DFT results

Crystal  System  Functional  Mean Bader charge before the modification (surface Ru bonded to 1 F of the added atoms) [e]  Mean Bader charge after the modification (surface Ru bonded to 1 F of the added atoms) [e]  Mean length of the intact back bonds to Ru before the modification (surface Ru bonded to 1 F of the added atoms) [Å]  Mean length of the intact back bonds to Ru after the modification (surface Ru bonded to 1 F of the added atoms) [Å]
bare Ru(0001) following fluorine adsorption, 5.3 × 10¹⁴ cm⁻² F added  simulation cell with a 0.76 nm² cross-section parallel to the surface  r2SCAN+rVV10  -0.06  0.18  2.656  2.654